First-principles data

Compound	Theory	Remark	ΔE_ads at the bottom of the step, from the free atom (negative for exothermic adsorption) [eV]
lone Ir adatom at a square-microfaceted A step on Ag(111)	PBEsol	the same calculation in r2SCAN+rVV10 missed its lab check on metal adatoms; the adatom is metastable, as it's lower once it enters or rearranges the surface	-5.285
Mg/Pd(111) (single adatom, B step, triangular microfacet)	PBEsol	the same calculation in r2SCAN+rVV10 missed its lab check on metal adatoms; the program warned about an electronic state	-3.646